Simulation summary

Formula; Symmetry; Functional; Result
Sr2AuSn; P4/mmm; r2SCAN meta-GGA; "average Bader charge of Sr 1.34 e; average Bader charge of Au -1.34 e; average Bader charge of Sn -1.33 e"
intermetallic CoNi6Zn3; P21/m; r2SCAN meta-GGA; "average Bader charge of Co 0.14 e; average Bader charge of Ni -0.15 e; average Bader charge of Zn 0.25 e"